First-principles data

Cd₂O₆Sn₃Zn (space group Cm, #8), Fᵢ⁰ defect, 24-atom cell, chemical potentials of the pure elements | SevenNet-l3i5+D3(BJ) (machine-learned potential) | formation energy E_f -3.67 eV
Pt₂Y₃Zn₉ (space group C2/m, #12), V(Zn)⁰ defect (9-fold site), 28-atom cell, chemical potentials of the pure elements | PBEsol (remark: doubtful: it relaxed to a cell whose proportions differ from the given one's by over 8%) | formation energy E_f 1.17 eV
Ag₂AlCuSc₄ (space group R3̄m, #166), V(Sc)⁰ defect (8-fold site), 32-atom cell, chemical potentials of the pure elements | PBEsol | formation energy E_f 2.09 eV
aluminum monoxycarbide (space group P4̄m2, #115), V(C)⁰ defect, 32-atom cell, chemical potentials of the pure elements | WC | formation energy E_f 2.47 eV
Nb2RuSi2 (space group C2/m), neutral Si-on-Nb antisite, 30-atom cell, from the pure elements | r²SCAN | formation energy E_f 2.03 eV
TiGeO4 (space group Cm), neutral H interstitial, 36-atom cell, from the pure elements | SevenNet-0 (machine-learned potential) | formation energy E_f -0.48 eV
Nb2Co3Cu (space group R-3m), neutral Nb vacancy, 24-atom cell, from the pure elements | HSE06 (remark: doubtful: it includes the strain energy of another functional's geometry) | formation energy E_f -7.10 eV
Al₃N₂P (space group I4̄m2, #119), V(P)⁰ defect, 54-atom cell, chemical potentials of the pure elements | r²SCAN | formation energy E_f 1.14 eV
OTi₄ (space group Pmmm, #47), V(O)⁰ defect (site 1 of 3), supercell of 30 atoms, under titanium-rich conditions | HSE06 (remark: doubtful: it includes the strain energy of another functional's geometry) | formation energy E_f 0.12 eV
ordered CdS₀.₂Se₀.₂Te₀.₆ (space group Cm, #8), S(Te)⁰ defect (site 1 of 3), 30-atom cell, chemical potentials of the pure elements | PBEsol | formation energy E_f -0.46 eV
C₅Ti₃V₂ (space group C2/m, #12), neutral antisite vanadium on the Ti sublattice (site 2 of 2), 30-atom cell, chemical potentials of the pure elements | rev-vdW-DF2 (remark: doubtful: it includes the strain energy of another functional's geometry) | formation energy E_f 0.91 eV
ordered CrS₁.₅Se₀.₅ (space group P3m1, #156), Se(Cr)⁰ defect (next to 3 S and 3 Se), 24-atom cell, chemical potentials of the pure elements | MACE-MPA-0 (machine-learned potential) (remark: doubtful: it includes the strain energy of another functional's geometry) | formation energy E_f 4.43 eV
HPbSeBr (space group C2/m), neutral Se-on-Pb antisite, 24-atom cell, from the pure elements | r2SCAN+rVV10 | formation energy E_f 1.87 eV
AlScTiZr (space group P4/nmm, #129), Zr(Ti)⁰ defect, 32-atom cell, chemical potentials of the pure elements | PBEsol | formation energy E_f -0.02 eV
F₅LaZn (space group C2/c, #15), Znᵢ⁰ defect, 28-atom cell, chemical potentials of the pure elements | r2SCAN+rVV10 (remark: doubtful: it includes the strain energy of another functional's geometry) | formation energy E_f 1.79 eV
In₃N₈Sc₄Y (space group Pm, #6), Y(In)⁰ defect (site 2 of 3), 32-atom cell, chemical potentials of the pure elements | AM05 (remark: doubtful: it includes the strain energy of another functional's geometry) | formation energy E_f -4.20 eV
SnGe (space group P21), neutral Sn vacancy (site 3 of 3), 24-atom cell, Sn-rich | PBEsol | formation energy E_f 1.74 eV
GeInNa (space group F4̄3m, #216), Geᵢ⁰ defect, 24-atom cell, chemical potentials of the pure elements | MS-PBEl (remark: doubtful: it includes the strain energy of another functional's geometry) | formation energy E_f 1.68 eV
MgZn5O6 (space group P-4m2), neutral Mg vacancy, 48-atom cell, from the pure elements | PBEsol | formation energy E_f 7.92 eV
La₂Pt₃Sn (space group P6₃/mmc, #194), V(Pt)⁰ defect (next to 3 Pt), 36-atom cell, chemical potentials of the pure elements | PET-MAD-S 1.6 (machine-learned potential) | formation energy E_f 1.52 eV
CaLaPt₄ (space group F4̄3m, #216), V(Ca)⁰ defect, 24-atom cell, chemical potentials of the pure elements | HSE06 (remark: doubtful: it includes the strain energy of another functional's geometry) | formation energy E_f 1.63 eV
PdSeTe (space group P2₁/m, #11), Seᵢ⁰ defect, 48-atom cell, chemical potentials of the pure elements | optB88-vdW (remark: doubtful: it includes the strain energy of another functional's geometry) | formation energy E_f 3.00 eV
Ag5Al (space group P4/mmm), neutral Al-on-Ag antisite (site 3 of 3), 24-atom cell, Ag-rich | SG4 | formation energy E_f -0.14 eV
AlCa₃Na₃P₄ (space group P6₃mc, #186), V(Ca)⁰ defect, 44-atom cell, chemical potentials of the pure elements | MACE-MPA-0 (machine-learned potential) | formation energy E_f 3.10 eV